Simulation summary

When CuAgP4 [Pc] is calculated with DFT (r2SCAN), the compression modulus is 88 GPa.
When MgO (Fm-3m) is measured, the electronic permittivity is 2.964 (cubic). We ran DFT (r2SCAN) on MgO [Fm-3m] and found that its electronic dielectric permittivity εel (r2SCAN meta-GGA) is 3.00.
We ran r2SCAN+rVV10 on In5AsP4 [Cmc21] and found that its formation enthalpy is -0.35 eV atom⁻¹.
We ran DFT (r2SCAN) on Ca6MgNiPt [No. 71] and found that its D_calc is 3.23 g cm⁻³, its energy relative to competing phases is 35 meV per atom, its cohesive energy (E_coh) is 3.03 eV atom⁻¹ and its N(EF) is 0.72 per eV per atom.